With PBEsol, we obtain for the neutral nickel vacancy (next to 8 Ni, 2 Ru and 2 Zn) in RuNi6Zn (space group P4/mmm) (32-atom cell, from the pure elements) (remark: doubtful: the cells may be in different spin or electronic states, so their differences needn't come from the stated change) a formation enthalpy of 1.7 eV.

Calculations on the neutral scandium vacancy (next to 1 Rh, 3 Sc and 12 Zn) in Sc3RhZn8 (space group Cm) (36-atom cell, from the pure elements) with r2SCAN+SOC (remark: doubtful: it includes the strain energy of another functional's geometry) yield a formation enthalpy of 2.2 eV.

With r2SCAN, we obtain for the neutral strontium vacancy (11-fold site) in Sr3Sn4Sb (space group I4/mcm) (32-atom cell, from the pure elements) (remark: doubtful: it includes the strain energy of another functional's geometry) a formation enthalpy of 3.3 eV.

With r2SCAN+D4, we obtain for neutral hydrogen in an interstitial position in Mg2Cd5ZnS8 (space group Cm) (32-atom cell, from the pure elements) a formation enthalpy of 2.4 eV.

With r2SCAN+rVV10, we obtain for a neutral H interstitial in NbCo4Au (space group F-43m) (24-atom cell, from the pure elements) (remark: doubtful: it includes the strain energy of another functional's geometry) a formation enthalpy of 0.5 eV.

Calculations on a neutral Ga vacancy (next to 3 P and 1 Sb) in In2Ga3PSb4 (space group Cm) (30-atom cell, from the pure elements) with PET-OMat-S+D3(BJ) (machine-learned potential) yield a formation enthalpy of 2.2 eV.

Calculations on the neutral oxygen vacancy (next to 1 Na and 3 Zn) in KNaZn3O4 (space group Cm) (27-atom cell, from the pure elements) with SevenNet-0+D3(BJ) (machine-learned potential) yield a formation enthalpy of 4.0 eV.

Calculations on the neutral bismuth vacancy in Ba4BiP (space group P4/mmm) (24-atom cell, from the pure elements) with PBEsol yield a formation enthalpy of 3.2 eV.

With r2SCAN, we obtain for the neutral carbon vacancy (site 1 of 8) in Ta4MoSi3C8 (space group P3m1) (48-atom cell, from the pure elements) a formation enthalpy of 2.2 eV.

Calculations on the neutral oxygen vacancy (site 2 of 5) in BaUSi2O8 (space group Cmcm) (24-atom cell, from the pure elements) with r2SCAN (remark: doubtful: it includes the strain energy of another functional's geometry) yield a formation enthalpy of 3.9 eV.

Calculations on a neutral boron self-interstitial in V5B2Ge (space group I4/mcm) (32-atom cell, from the pure elements) with r2SCAN yield a formation enthalpy of 1.4 eV.

With r2SCAN, we obtain for a neutral Ga-on-As antisite (site 3 of 3) in GaAl5P3As3 (space group Pm) (24-atom cell, from the pure elements) (remark: doubtful) a formation enthalpy of 3.3 eV.